Computed values

With r2SCAN, we obtain for TiGaSn (P1, no. 1) a volume of 21.2 Å³/atom.
With r2SCAN+U, we obtain for TiTcO4 (P21212, no. 18) a volume of 10.6 Å³/atom.
With r2SCAN, we obtain for Ba3IrO5 (P4bm) a volume of 18.3 Å³/atom.
Calculations on PdGaAl (P4/nmm, no. 129) with r2SCAN yield a density of 6.55 g/cm³, an energy above competing phases of 77 meV/atom, a cohesive energy of 4.05 eV/atom and a states at Fermi level of 0.34 per eV per atom.
Calculations on Y2Sc2ZrP3 (P-1, no. 2) with r2SCAN+rVV10 yield a net moment of 0.00 μB/atom.
With r2SCAN, we obtain for ScAl3C3 (Pbca) a net moment of 0.00 μB/atom.
With r2SCAN+U, we obtain for C-type iron(III) metaphosphate a calculated least direct gap of 3.10 eV.
Calculations on VMn2Co3B3 (Pmma, no. 51) with r2SCAN yield a volume of 9.3 Å³/atom.
Calculations on SnTa2O6 (C2/c, no. 15) with r2SCAN yield an energy of formation of -2.74 eV/atom.
With r2SCAN+rVV10, we obtain for MgMn2Te3 (P4/nmm) a Debye mean of the sound speeds of 1.98 km/s, a highest sound speed in any direction of 3.47 km/s, a lowest sound speed in any direction of 1.66 km/s, an acoustic impedance of a polycrystal of 15.6 MRayl and a least lattice thermal conductivity at 300 K by Cahill's model of 0.39 W/(m K).
With r2SCAN, we obtain for In4WO5 (I-4, no. 82) a volume of 19.7 Å³/atom.
With r2SCAN, we obtain for Pd2FeGa (I4/mmm, no. 139) a density of 9.94 g/cm³, a cohesive energy of 4.30 eV/atom and a states at Fermi level of 0.517 per eV per atom.
Calculations on Sr2Zn2TiN4 (P21/m) with r2SCAN yield a density of 5.10 g/cm³ and a cohesive energy of 4.29 eV/atom.
Calculations on SnGe3Te4 (R3m, no. 160) with r2SCAN+rVV10 yield a net moment of 0.00 μB/atom.
With r2SCAN, we obtain for Mg2InO4 (P21/m, no. 11) an energy of formation of -2.26 eV/atom.
Calculations on tin dioxide (P-31m, no. 162) with r2SCAN+U+rVV10 yield a net moment of 0.00 μB/atom.